Simulation summary

Crystal & Space group & Case & Method & Remark & Result & observed \\
\hline
AgInCl₄ & C2/m & (100) in-plane biaxial strain of +1.5%, no out-of-plane cell relaxation & DFT-LDA & - & lowest zone-centre optic mode frequency (negative when imaginary) 33.87 1/cm & - \\
L21 ZnCo₂Ge & - & - & DFT (PBE) & - & cell volume per atom 11.8 A^3/atom & - \\
ordered HfSe₁.₅S₀.₅ & - & two-dimensional structure, uniaxial Δa/a0 = -0.8%, with a the shortest lattice vector & DFT (PBEsol) & - & hole effective mass (harmonic mean over directions) 0.169 mₑ; energy relative to the unstrained structure 0.759 meV atom⁻¹; uniaxial stress (tension positive) -0.608 N/m & - \\
LaScB₂O₆ & R3̄ & uniaxially strained by -1.5% along [112̄0] & MACE-MPA-0 (machine-learned potential) & - & energy relative to the unstrained structure 1.174 meV atom⁻¹; applied uniaxial stress (σ > 0 for tension) -2.036 GPa & - \\
Rb₅LiSe₃ & P6̄2m & P = 2 GPa & DFT (PBE) & - & a 8.835 Å; cell length c 4.747 Å; mass per unit volume 3.473 g/cc; average distance from each atom to its closest neighbor 2.970 Å; first-shell ⟨d⟩ at the Rb site 3.402 Å & - \\
sinoite (disilicon dinitride oxide) & - & uniaxially strained by -2.4% along [100] & DFT-LDA & doubtful & hole effective mass (harmonic mean over directions) 3.140 mₑ & - \\
Hf₃GeO₈ & P4̄3m & (111) in-plane biaxial strain of +2%, no out-of-plane cell relaxation & DFT (PBE) & - & energy relative to the unstrained structure 12.45 meV atom⁻¹; direction-averaged in-plane stress σip (positive for tension) 9.145 GPa & - \\
FeNi₅ & P3̄m1 & - & PET-OMat-S (machine-learned potential) & - & Hill-averaged shear modulus GH 88.88 GPa; aggregate Young's modulus Y (VRH) 228.1 GPa; elastic tensor component C11 315.9 GPa; elastic tensor component C12 122.7 GPa; elastic tensor component C13 86.40 GPa; elastic tensor component C33 353.4 GPa & - \\
thorium diantimonide & P4/nmm & - & DFT (r2SCAN) & - & bulk modulus 77 GPa & - \\
GaBNSb & Pmm2 & P = 6 GPa & RPBE & - & density of states N(E) averaged over approximately EF ± 0.2 eV 0.246 states/eV per atom & - \\
ordered Mg₀.₇₅Zn₀.₂₅O & C2/m & - & optB88-vdW & without LO-TO splitting & highest Γ-point phonon frequency 550 1/cm & - \\
stannous selenide & - & two-dimensional structure, strained +2% along both in-plane axes & DFT (PBE) & - & energy relative to the unstrained structure 5.320 meV atom⁻¹; average in-plane stress σ2D (+ tensile, − compressive) 0.851 N/m; hole effective mass (harmonic mean over directions) 0.203 mₑ & - \\
HfGeSi₂O₈ & Pm & biaxial ε∥ = +3%, (010) plane & DFT (PBEsol) & - & hole effective mass (harmonic mean over directions) 1.774 mₑ; energy relative to the unstrained structure 21.24 meV atom⁻¹; direction-averaged in-plane stress σip (positive for tension) 11.59 GPa & - \\
NiCO3 & R-3c & spins alternating (10-10) planes & DFT (PBEsol) & doubtful: it includes the strain energy of another functional's geometry & total energy minus that of the run with ferromagnetic starting moments -20.36 meV per Ni atom & - \\
cadmium aluminum oxide & I4̄ & P = 4 GPa & DFT (PBEsol) & - & a 4.789 Å; cell length c 7.842 Å; mass per unit volume 4.253 g/cc; average distance from each atom to its closest neighbor 1.814 Å & - \\
niobium monoarsenide & Fm3̄m & - & DFT (PBE) & - & density of states N(E) averaged over approximately EF ± 0.2 eV 0.926 states/eV per atom & - \\
wurtzite LiF & P63mc & -2% biaxial strain in the (0001) plane & WC & - & calculated lowest direct band-gap energy E_dir 7.762 eV & unstrained LiF (Fm-3m): band gap 13.7 eV (single crystal, optical absorption) \\
BaPbZrHfO₆ & Pmmm & - & DFT (PBEsol) & doubtful & electron band mass 0.64 mₑ & - \\
ordered TiSi₀.₅Ge₀.₅ & P6̄m2 & - & optB88-vdW & - & cell volume per atom 17.8 A^3/atom & - \\
Mg2Cd2I5Cl3 & - & sheet, +2% biaxial strain in its plane & DFT (PBEsol) & - & valence band maximum below the vacuum level 6.25 eV & - \\
CdSn₃O₄ & Pmm2 & P = 1.5 GPa & r2SCAN+D3(BJ) & doubtful & density of states N(E) averaged over approximately EF ± 0.2 eV 0.071 states/eV per atom & - \\
In4TeSeS2 & P3m1 & - & PBE+D3 & - & cell volume per atom 29.9 A^3/atom & - \\
tin(IV) oxide & P6₃mc & (0001) in-plane biaxial strain of +4.5%, no out-of-plane cell relaxation & GW (G₀W₀@PBE) & - & calculated VBM–CBM gap 1.72 eV & unstrained SnO2 (rutile, P42/mnm): band gap 3.6 eV (direct, low temperature) \\
LiCu₂ & P6/mmm & - & DFT (PBEsol) & - & E_form 0.05 eV/atom & - \\